Computed values

r2SCAN meta-GGA run on HfNb11 (Cmmm), (010) slab, 7.0 Å thick finished: average DOS within approximately ±0.2 eV of the Fermi level = 1.297 states/eV per atom
r2SCAN+rVV10 run on L10 VIr, Si_Ir center, site fraction 1/16 finished: substitution energy E_sub = -0.15 eV
r2SCAN+D3(BJ)-ATM run on CuCdAlS3 (Cm), (010) slab, 3.8 Å thick finished: calculated electronic band gap = 2.09 eV
r2SCAN meta-GGA run on Ti4Ir2Co (R-3m) finished: magnetic moment per atom = 0.15 μB per atom
r2SCAN meta-GGA run on KAgSiF6 (P312), neutral O interstitial, 27-atom cell finished: calculated largest Eg near the Fermi energy = 2.853 eV, calculated gap between the highest occupied and lowest unoccupied levels = 0.000 eV
DFT-LDA run on HgSnAs2 (I-42d), In_Sn center, site fraction 1/8 (remark: doubtful: it includes the strain energy of another functional's geometry) finished: substitution energy E_sub = 0.05 eV
DFT (PBEsol) run on Ta3Ge2 (P4/mbm), C_i^{0} center, cell size N_atoms = 30 finished: average DOS within approximately ±0.4 eV of the Fermi level = 0.529 states/eV per atom
mBEEF run on Fe3Co2NiGe3 (Amm2) (remark: doubtful: it includes the strain energy of another functional's geometry) finished: E_f = -0.17 eV per atom
r2SCAN meta-GGA run on ScZr2Al (P4/mmm), N_i^{0} center, cell size N_atoms = 32 finished: largest atomic shift in the host crystal = 0.031 Å
rev-vdW-DF2 run on Zn4SbP3I4 (Cm) finished: mass per unit volume = 4.712 g/cc, nearest-neighbor distance averaged over all atoms = 2.460 Å, unit cell dimension a = 8.484 Å, b = 7.817 Å, lattice parameter c = 10.67 Å, lattice parameter β (conventional cell) = 101.5 °
r2SCAN+D3(BJ) run on TaWS4 (P-6m2) finished: unit cell dimension a = 3.246 Å, lattice parameter c = 12.29 Å
r2SCAN meta-GGA run on VTaMo2O10 (P4mm), Nb_Mo center, site fraction 1/4 finished: average DOS within approximately ±0.4 eV of the Fermi level = 0.201 states/eV per atom, spin polarization near the Fermi level = 3.39 %, total spin moment ms of the cell = 2.065 μ_B, largest local magnetic moment (spin contribution) = 0.735 μ_B
HSE06 hybrid DFT run on Rh4Ni (I4/mmm), C_i^{0} center, cell size N_atoms = 25 finished: average DOS within approximately ±0.4 eV of the Fermi level = 0.897 states/eV per atom
r2SCAN meta-GGA run on Hf3Zr4TaN8 (R-3m), Na_Zr center (site 1 of 2), site fraction 1/8 finished: substitution energy E_sub = 1.05 eV
r2SCAN+D3(BJ)-ATM run on sodium aluminum hydride (I41/a), (101) slab, 4.5 Å thick finished: calculated minimum direct band gap = 5.493 eV
HSE06 hybrid DFT run on Pd5Se8 (I-4m2), V_Pd^{0} center (6-fold site), cell size N_atoms = 26 finished: average DOS within approximately ±0.4 eV of the Fermi level = 0.323 states/eV per atom